Computed values

Task: estimate the GGA-PBEsol result for V2InC (P6_3/mmc) (uniaxial [1-100] strain of -1.5%).
Answer: N(E) within ~0.2 eV of EF 0.613 states/eV per atom, strain energy Es 2.704 meV atom⁻¹ and stress along the uniaxial loading direction (positive for tension) -4.462 GPa

Task: estimate the GGA-PBE result for TaW2MoN4 (P3m1) (+2.4% biaxial strain in the (0001) plane).
Answer: N(E) within ~0.2 eV of EF 0.725 states/eV per atom

Q: What does GGA-PBE give for Ag5CuSn2 (Pmm2) (-4.5% uniaxial strain along [100], other dimensions held)?
A: The N(E) within ~0.2 eV of EF is 0.275 states/eV per atom.

Task: estimate the GGA-PBE result for WMn (Cmmm).
Answer: N(E) within ~0.2 eV of EF 0.854 states/eV per atom, ⟨vF⟩ 4.565 10⁵ m/s, electron spin polarization in an energy window around EF 38.16 % and largest atomic spin magnetic moment 1.452 Bohr magnetons

Q: What does PW91 give for B3 HfN (+2.4% biaxial strain parallel to (001), zero out-of-plane strain)?
A: The N(E) within ~0.2 eV of EF is 0.346 states/eV per atom, the ⟨vF⟩ is 7.104 10⁵ m/s, the strain energy Es is 22.13 meV atom⁻¹ and the average in-plane normal stress (+ tensile, − compressive) is 9.667 GPa.

Q: What does TPSS give for Ag2CuSn (Pmm2) (+1% uniaxial strain along [001])?
A: The N(E) within ~0.2 eV of EF is 0.274 states/eV per atom.

Task: estimate the GGA-PBEsol result for HfSnSO (P3m1).
Answer: N(E) within ~0.2 eV of EF 0.693 states/eV per atom and ⟨vF⟩ 3.484 10⁵ m/s

Task: estimate the GGA-PBEsol result for TiTaGe2 (Pmm2).
Answer: N(E) within ~0.2 eV of EF 0.449 states/eV per atom and ⟨vF⟩ 6.078 10⁵ m/s